DFT results

unsupported 6-cation-layer (111) slab cleaved from ferroelectric o-ZrO2 (Pca21), polar axis c, with 1 × (OH⁻ added on the positive face and H⁺ added on the negative face), doped with 2 La for Zr and 1 O vacancy per 46 Å² cell, dopants in the outermost cation layer at the polarization's negative face
functional: LDA on r2SCAN+rVV10 geometries
remark: not checked against measurements; includes a lasting rearrangement of the host; sensitive to the arrangement of H
change in vacuum-level offset upon doping (positive-polarization face minus negative-polarization face): 0.58 eV